Computed values

- cubic CeO₂, hydrogen interstitial (Hᵢ): r²SCAN with HSE06 band edges ZPL position for hole capture by a center of charge 0 3.00 eV, reorganization energy for hole capture by the q = 0 defect 0.51 eV, avg. phonon energy (h⁺ capture at q = 0) 65 meV, Huang–Rhys factor (lower bound) for hole capture in the 0 charge state 7.9, classical barrier height Eb for nonradiative h⁺ capture at q = 0 3.05 eV, emission peak energy for radiative hole capture in charge state 0 2.49 eV
- Pt₂Si₂.₂₅Sn₀.₇₅ (P6₃/mmc), random substitutional alloy: r2SCAN meta-GGA (remark: The cell didn't keep the structure that is given, since its atoms lie 0.34 Å (rms) from their sites, so its values are those of a distorted form) mixing energy 43.8 meV atom⁻¹, interaction parameter Ω 0.390 eV per shared site, calculated density 10.29 g/cm3, volume expansion relative to Vegard's rule 1.8 %
- AuAlSe2 (Ibam), (010) surface, ending in Se over AuAl: r²SCAN+rVV10 cleavage energy Ecl 23.4 meV/Å², average surface stress (fxx + fyy)/2 (positive in tension) 0.3 N/m
- PbC₁₀N₂H₈Br₂ (C2/m): r²SCAN+rVV10 depth of the monolayer conduction band minimum below the vacuum level 3.86 eV, single-layer thickness (outermost atoms, center to center) 4.35 angstrom, repeat distance per layer in the bulk 5.98 angstrom, minimum interatomic separation between neighbouring layers 2.81 angstrom